First-principles data

compound; space group; system; theory; remark; result
GaN; P6_3mc; periodically ordered alloy containing 1 Al_Ga per 6 Ga lattice sites, wurtzite, charge-neutral Ga5AlN6 supercell, space group P31m, (10-10)[-12-10] shear, other stress components relaxed; r²SCAN; on a k-mesh that may miss the band edges; "theoretical bandgap Eg under 17.5% shear deformation (lowest empty minus highest filled level, zero when the guest atom adds free electrons or holes) 2.11 eV; theoretical bandgap Eg under 21% shear deformation (lowest empty minus highest filled level, zero when the guest atom adds free electrons or holes) 2.01 eV; theoretical bandgap Eg under 24.5% shear deformation (lowest empty minus highest filled level, zero when the guest atom adds free electrons or holes) 1.94 eV; theoretical bandgap Eg under 28% shear deformation (lowest empty minus highest filled level, zero when the guest atom adds free electrons or holes) 1.90 eV; theoretical bandgap Eg under 31.5% shear deformation (lowest empty minus highest filled level, zero when the guest atom adds free electrons or holes) 1.90 eV"
Si; Fd-3m; periodically ordered alloy containing 1 Be_Si per 16 Si lattice sites, F-43m Si15Be cell, zero net charge, (111)[11-2] shear deformation with all other strains free to relax; r²SCAN; on a k-mesh that may miss the band edges; "theoretical bandgap Eg under 0% shear deformation (lowest empty minus highest filled level, zero when the guest atom adds free electrons or holes) 0.00 eV; theoretical bandgap Eg under 1.4% shear deformation (lowest empty minus highest filled level, zero when the guest atom adds free electrons or holes) 0.00 eV; theoretical bandgap Eg under 3.5% shear deformation (lowest empty minus highest filled level, zero when the guest atom adds free electrons or holes) 0.00 eV; theoretical bandgap Eg under 7% shear deformation (lowest empty minus highest filled level, zero when the guest atom adds free electrons or holes) 0.00 eV; theoretical bandgap Eg under 10.5% shear deformation (lowest empty minus highest filled level, zero when the guest atom adds free electrons or holes) 0.00 eV; theoretical bandgap Eg under 14% shear deformation (lowest empty minus highest filled level, zero when the guest atom adds free electrons or holes) 0.00 eV"
Al2O3; R-3c; corundum-type, [10-10] tensile loading, remaining stresses kept at zero; HSE06 on r²SCAN geometries; on a coarse k-mesh that may miss the band edges; Eg at the highest stress reached with r2SCAN 6.76 eV
free-standing monolayer SnSe (puckered); -; -; G₀W₀@r²SCAN; -; theoretical bandgap energy (Eg) 2.22 eV
LiTaO3; R3c; LiNbO3-type structure, in tension along [2-1-13], other stresses relaxed; r²SCAN; on a coarse k-mesh that may miss the band edges; Eg at the highest stress reached with r2SCAN 4.15 eV
free-standing monolayer 1T-PtSe2; -; -; HSE; -; theoretical bandgap energy (Eg) 1.98 eV
free-standing monolayer 1T-HfSe2; -; -; dielectric-dependent range-separated hybrid r²SCAN; -; theoretical bandgap energy (Eg) 2.06 eV
AlN; P6_3mc; periodically ordered alloy containing 1 Y_Al per 2 Al lattice sites, B4 parent lattice, cell formula AlYN2, cell symmetry P3m1, total charge 0, complete (0001) planes of Y, [0001] tensile test under uniaxial stress conditions; HSE06 on r²SCAN geometries; on a coarse k-mesh that may miss the band edges; band gap at the r2SCAN peak stress (highest occupied to lowest unoccupied level, zero if the solute adds carriers) 2.27 eV
Si3N4; P6_3/m; β-Si3N4-type lattice, compressed along [2-1-10], other strains unconstrained; r²SCAN; "the structure may change to another form before the highest stress; on a k-mesh that may miss the band edges"; "theoretical band-gap energy at 14.5% strain in compression 2.97 eV; theoretical band-gap energy at 14.8% strain in compression 2.93 eV; theoretical band-gap energy at 15% strain in compression 2.90 eV; theoretical band-gap energy at 15.2% strain in compression 2.87 eV; theoretical band-gap energy at 15.5% strain in compression 2.84 eV; theoretical band-gap energy at 15.8% strain in compression 2.82 eV"
C; Fd-3m; under a constant hydrostatic tension of 2 GPa, in shear on (111) along [11-2], other stresses relaxed, stress and strain counted from the hydrostatic state; r²SCAN; on a k-mesh that may miss the band edges; theoretical bandgap under a shear strain of 32.4% 0.00 eV
AlAs; F-43m; under uniaxial tension along [100], all other stress components relaxed; HSE06 on r²SCAN geometries; on a coarse k-mesh that may miss the band edges; Eg at the highest stress reached with r2SCAN 0.00 eV
the Σ17 (410)[001] symmetric tilt grain boundary in rutile TiO2; -; -; HSE; "from thin grains and few k-points, so it can be tenths of an eV off; the two grains' band edges are offset, which narrows the gap; may depend on the cell's size"; "theoretical energy gap Eg 2.86 eV; highest occupied level relative to the bulk VBM -0.16 eV; lowest unoccupied level measured from the bulk CBM 0.05 eV"
Σ = 17 [1-10](223) symmetrical tilt boundary in diamond cubic germanium; -; -; HSE; "from thin grains and few k-points, so it can be tenths of an eV off; a lower structure may exist; may depend on the cell's size"; "theoretical energy gap Eg 0.79 eV; highest occupied level relative to the bulk VBM -0.22 eV; lowest unoccupied level measured from the bulk CBM -0.14 eV"
InP; F-43m; under uniaxial tension along [100], all other stress components relaxed; HSE06 on r²SCAN geometries; on a coarse k-mesh that may miss the band edges; Eg at the highest stress reached with r2SCAN 0.00 eV
β-Ga2O3 (112) twin boundary; -; -; HSE; "from thin grains and few k-points, so it can be tenths of an eV off; the two grains' band edges are offset, which narrows the gap"; "theoretical energy gap Eg 3.67 eV; highest occupied level relative to the bulk VBM 0.33 eV; lowest unoccupied level measured from the bulk CBM -0.15 eV"
SrTiO3; Pm-3m; cubic perovskite phase, pure shear stress on the (110) plane in the [001] direction; r²SCAN; "in r2SCAN the structure is unstable, or nearly so, even before it's strained; on a k-mesh that may miss the band edges"; "theoretical bandgap under a shear strain of 38.5% 0.28 eV; theoretical bandgap under a shear strain of 42% 0.14 eV; theoretical bandgap under a shear strain of 45.5% 0.03 eV; theoretical bandgap under a shear strain of 49% 0.06 eV; theoretical bandgap under a shear strain of 52.5% 0.07 eV"